Computed values

With r²SCAN ΔSCF on r²SCAN+rVV10 geometries, we obtain for a surface Ru atom (bonded to 9 Ru, and to O of the adsorbate; 0.1 Å above the adsorbate-free surface's top heavy atom) beside intact adsorbed Hf(MeCp)2Me(OMe) on clean Ru(0001) surface (surface coverage 0.63 nm⁻²) (remark: its lab check passed, but had no case like this; partly dissociated, with a bond stretched by over 18%; at best metastable, as a reacted form is lower) a BE(Ru 3d5/2) relative to the Fermi edge with single-line experimental calibration of 279.82 eV, an EB(Ru 3d5/2) − EB(substrate Ru 3d5/2) of -0.18 eV, an initial-state part of BE(Ru 3d5/2) − BE(substrate Ru 3d5/2) of -0.15 eV and a Ru 3d5/2 XPS shift due to final-state effects, measured from the substrate's own peak of -0.03 eV.